Simulation summary

rock-salt MgO, C substitutional on O, charge -1, spin 1/2, about D3d symmetry, nucleus: Mg with 5 O at 2.10 to 2.17 Å and 1 C at 2.11 Å, 2.11 Å from the atom with the most spin, mean of 6 alike by HSE06 → e²qQ/h for ²⁵Mg -11.2 MHz, electric field gradient asymmetry parameter 0.10, Voronoi spin population of the atom 0.029 electrons, N_s↑ − N_s↓ in the atom's PAW sphere 0.004 electrons, p-projected spin magnetization within the atom's PAW sphere 0.005 electrons, N_d↑ − N_d↓ in the atom's PAW sphere 0.003 electrons